formula & symmetry & functional & lowest plasmon energy for the most conductive or the average polarisation [eV] \\
\hline
Y₂PtAs₂ & P6₃mc & r2SCAN, for the best-conducting or the mean polarisation & 16.39 \\
RbCu2S2 & Pnnm & r2SCAN, for the best-conducting or the mean polarisation & 1.99 \\